At the DD-PBE0 level, the Cl_O defect in melt-quenched amorphous InGaZnO₄ (quench rate: 270 K/ps) (where the host O had one 1.82 Å bond to Ga and two bonds to In of 2.14 and 2.32 Å) (remark: a learned potential made the glass; not checked against measurements; one site in one model; includes a lasting rearrangement of the glass) shows a reaction energy for filling the oxygen vacancy with ½Cl₂ (charge state 0 → +1, Fermi level at the CBM, negative if favorable) of -1.32 eV and a reaction energy for filling the oxygen vacancy with ½Cl₂ (charge state +2 → +1, Fermi level at the CBM, negative if favorable) of -2.04 eV.
At the HSE06 hybrid DFT level, fluorine substituting for oxygen in amorphous indium zinc oxide with In:Zn = 2:1 (average over sites) (remark: a learned potential made the glass; not checked against measurements) shows a reaction energy for filling the oxygen vacancy with ½F₂ (charge state +2 → +1, Fermi level at the CBM, negative if favorable) of -3.77 eV.
According to r2SCAN meta-GGA, a-InGaZnO (In:Ga:Zn = 3:1:2) with one O atom replaced by F (O site originally coordinated by Ga (1.95 Å) and three In (2.08, 2.19 and 2.27 Å)) (remark: a learned potential made the glass; not checked against measurements; one site in one model) has a reaction energy for filling the oxygen vacancy with ½F₂ (charge state 0 → +1, Fermi level at the CBM, negative if favorable) of -3.78 eV and a reaction energy for filling the oxygen vacancy with ½F₂ (charge state +2 → +1, Fermi level at the CBM, negative if favorable) of -4.59 eV.
According to HSE06 hybrid DFT, chlorine substituting for oxygen in amorphous indium gallium oxide with In:Ga = 3:1 (average over sites) (remark: a learned potential made the glass; not checked against measurements) has a reaction energy for filling the oxygen vacancy with ½Cl₂ (charge state +2 → +1, Fermi level at the CBM, negative if favorable) of -0.89 eV.
At the r2SCAN meta-GGA level, chlorine substituting for oxygen in amorphous indium zinc oxide with In:Zn = 1:5 (at the oxygen site with four zinc nearest neighbours at 1.94, 1.94, 2.03 and 2.14 Å prior to defect formation) (remark: a learned potential made the glass; not checked against measurements; one site in one model) shows a reaction energy for filling the oxygen vacancy with ½Cl₂ (charge state 0 → +1, Fermi level at the CBM, negative if favorable) of -2.84 eV and a reaction energy for filling the oxygen vacancy with ½Cl₂ (charge state +2 → +1, Fermi level at the CBM, negative if favorable) of -1.74 eV.
According to DD-PBE0, F on O's site in amorphous In-Zn oxide (In:Zn = 1:2) (at an O site originally bonded to Zn at 2.02 Å, Zn at 2.04 Å, In at 2.09 Å, In at 2.16 Å) (remark: a learned potential made the glass; not checked against measurements; one site in one model) has a reaction energy for filling the oxygen vacancy with ½F₂ (charge state 0 → +1, Fermi level at the CBM, negative if favorable) of -4.31 eV and a reaction energy for filling the oxygen vacancy with ½F₂ (charge state +2 → +1, Fermi level at the CBM, negative if favorable) of -4.37 eV.
According to HSE06 (relaxed in HSE06), a-InGaZnO (In:Ga:Zn = 1:1:2) with one O atom replaced by F (fourfold-coordinated O site, originally 1.92 Å from Ga, 1.94 and 2.03 Å from two Zn, 2.20 Å from In) (remark: a learned potential made the glass; not checked against measurements; one site in one model) has a reaction energy for filling the oxygen vacancy with ½F₂ (charge state 0 → +1, Fermi level at the CBM, negative if favorable) of -4.42 eV and a reaction energy for filling the oxygen vacancy with ½F₂ (charge state +2 → +1, Fermi level at the CBM, negative if favorable) of -4.46 eV.